First-principles data

- ordered W0.5Mo0.5O3, free-standing 2D crystal, +2% uniaxial strain in its plane, at right angles to a shortest lattice vector, other dimensions held: HSE06@PBE (remark: doubtful) ionization energy 10.0 eV
- CdGeI6, free-standing 2D crystal, +1.6% biaxial strain in its plane: DFT-PBE ionization energy 6.0 eV
- ordered MoS1.5Se0.5, free-standing 2D crystal, +1.5% uniaxial strain along a shortest lattice vector, other dimensions held: DFT (r2SCAN) (remark: doubtful) ionization energy 5.7 eV
- lead monoselenide, free-standing 2D crystal, +1% uniaxial strain in its plane, at right angles to a shortest lattice vector, other dimensions held: rVV10 ionization energy 4.7 eV
- LaOBiS2, free-standing 2D crystal, +1.6% biaxial strain in its plane: revPBE+D3(BJ) ionization energy 5.2 eV
- Mg2SiSe6S, free-standing 2D crystal, -1.5% biaxial strain in its plane: hybrid DFT (HSE06) (remark: doubtful: the cells may differ in a second way, such as a distortion that only some of them made, so their differences needn't come from the stated change) ionization energy 6.5 eV
- VReSe4, free-standing 2D crystal: DFT-PBEsol ionization energy 5.2 eV
- VReS4, free-standing 2D crystal: DFT-PBEsol ionization energy 5.7 eV
- InSe, sheet, +1.6% uniaxial strain in its plane, at right angles to a shortest lattice vector, other dimensions held: HSE06@PBE ionization energy 6.3 eV
- bismuth thiobromide, free-standing 2D crystal: DFT-PBEsol ionization energy 6.7 eV
- Ge2SbScSe5, sheet, +2% biaxial strain in its plane: DFT-PBE (remark: doubtful) ionization energy 5.1 eV
- W2SeTe3, sheet, +3% uniaxial strain in its plane, at right angles to a shortest lattice vector: HSE06@PBE (remark: doubtful) ionization energy 4.8 eV
- WMoS4, sheet, +0.75% uniaxial strain in its plane, at right angles to a shortest lattice vector: revPBE+SOC ionization energy 5.6 eV
- InGaTe2, sheet: DFT-PBE (remark: doubtful) ionization energy 5.4 eV
- AlBSb2, free-standing 2D crystal: PBEsol+SOC ionization energy 4.9 eV
- AsSbSeTe2, free-standing 2D crystal: DFT (r2SCAN) ionization energy 4.9 eV